Simulation summary

Task: estimate the DFT (r2SCAN) result for an Os2NbGa(311) slab (Fm-3m).
Answer: specific surface energy 3.02 J/m²

Task: estimate the DFT (r2SCAN) result for a Zr4RuTe4(100) slab (I4/m).
Answer: specific surface energy 0.60 J/m²

Q: What does r2SCAN+rVV10 give for the (011) surface of Sc5Ni4Ge6 (Immm) (no spin)?
A: The specific surface energy is 1.56 J/m².

Q: What does r2SCAN+rVV10 give for the (11-20) surface of CdGa4Bi4S (R3m)?
A: The specific surface energy is 0.49 J/m².

Task: estimate the r2SCAN+rVV10 result for the (0001) surface of LiBiGe3Te5 (R3m).
Answer: specific surface energy 0.39 J/m²

Task: estimate the r2SCAN+rVV10 result for the (123) surface of Cs2Hg3Se4 (Ibam).
Answer: specific surface energy 0.31 J/m²

Task: estimate the DFT (r2SCAN) result for the (01-11) surface of Ra4ZrO6 (R-3c).
Answer: specific surface energy 0.70 J/m²

Task: estimate the DFT (r2SCAN) result for the (10-1) surface of InGa3O6 (Cm) (remark: may be polar).
Answer: specific surface energy 0.89 J/m²

Q: What does DFT (r2SCAN) give for an ordered Mg0.125Cd0.875AlSbTe(13-4) slab (P1)?
A: The specific surface energy is 0.43 J/m².

Task: estimate the DFT (r2SCAN) result for an ordered AgIn0.5Ga0.5O2(111) slab (C2/m).
Answer: specific surface energy 0.72 J/m²

Q: What does DFT (r2SCAN) give for a MgCd2Se3(100) slab (Cmc21)?
A: The specific surface energy is 0.35 J/m².

Q: What does DFT (r2SCAN) give for an ordered W0.8Mo0.2(321) slab (I4/m)?
A: The specific surface energy is 3.74 J/m².

Q: What does r2SCAN+rVV10 give for a Sr2Sc2O5(211) slab (Ima2)?
A: The specific surface energy is 1.33 J/m².

Task: estimate the r2SCAN+rVV10 result for a Sc2InTe(10-12) slab (P63/mmc).
Answer: specific surface energy 0.89 J/m²

Task: estimate the r2SCAN+rVV10 result for a Tl2HgSiTe4(110) slab (I-42m) (remark: may be polar).
Answer: specific surface energy 0.54 J/m²

Q: What does DFT (r2SCAN) give for a Mg3Rh2Al(331) slab (Fd-3m)?
A: The specific surface energy is 1.45 J/m².